layered hexagonal (held flat) Al0.75Sc0.25N with C on 4.17% of the anion sites and O on 4.17% of the anion sites, 0 GPa, Al36Sc12C2N44O2 quasirandom supercell, single configuration; HSE06 on r2SCAN+rVV10 geometries (remark: not checked against measurements); total energy difference with respect to the wurtzite phase: 110.8 meV per formula unit
cubic rocksalt (B1) GaN with 4.17% chromium substitution on the cation sublattice, 0 GPa, Ga46Cr2N48 quasirandom supercell, single configuration; HSE06 on r2SCAN+rVV10 geometries (remark: the same calculation in r2SCAN+rVV10 missed its lab check); total energy difference with respect to the wurtzite phase: 846.6 meV per formula unit
zinc blende AlN with P on 4.17% of the anion sites, unstrained Al48P2N46 supercell; DFT (LDA) (remark: not checked against measurements); total energy difference with respect to the wurtzite phase: 50.5 meV per formula unit
rock salt ZnO with S on 2.08% of the anion sites, unstrained Zn48O47S supercell; DFT-PBEsol (remark: the same calculation in r2SCAN+rVV10 missed its lab check); total energy difference with respect to the wurtzite phase: 240.6 meV per formula unit
zinc blende AlN with Mg on 12.5% of the cation sites and Zr on 12.5% of the cation sites, stress-free, one quasi-random Al36Mg6Zr6N48 cell; r2SCAN+rVV10 (remark: not checked against measurements); total energy difference with respect to the wurtzite phase: 117.5 meV per formula unit